Ti$_3$Ni$_3$GeSi$_2$(10-10) slab (space group P-62m), film 5.3 angstroms in thickness by HSEsol (remark: doubtful: it includes the strain energy of another functional's geometry) => surface energy 3.10 J/m²
In$_2$Ga$_4$PAs$_5$ (space group Cm), neutral missing arsenic atom (v$_{\mathrm{As}}$) (site 2 of 5), 36 atoms per supercell by hybrid DFT (HSE06) (remark: doubtful) => net spin moment of the cell 0.000 μB, largest spin moment on one atom 0.000 μB
CoPd, (0001) film, about 8 Å thick ({111} on the underlying cubic axes) by DFT (r2SCAN) => computed band gap 0.00 eV
pyrite-type tin dioxide, zinc incorporated on the tin sublattice (Zn$_{\mathrm{Sn}}$), 1 of 16 replaced by DFT (LDA) (remark: doubtful: it includes the strain energy of another functional's geometry) => substitution energy 4.41 eV
Ca$_2$AuO$_2$Br(11-20) slab (space group R-3m), film 5.7 angstroms in thickness by MGGAC => electron affinity 1.86 eV
Hg$_4$Pd$_5$ (space group I4/mmm) by DFT (PBEsol) => volume 17.0 Å³ per atom
IST (In$_3$SbTe$_2$) (space group Immm) by DFT (LDA) (remark: doubtful: it includes the strain energy of another functional's geometry) => formation energy -0.24 eV per atom
PtAgCu$_8$Al$_2$ (space group P1), lithium incorporated on the silver sublattice (Li$_{\mathrm{Ag}}$), 1 of 4 replaced by PET-OMAD-S (machine-learned potential) => substitution energy -0.52 eV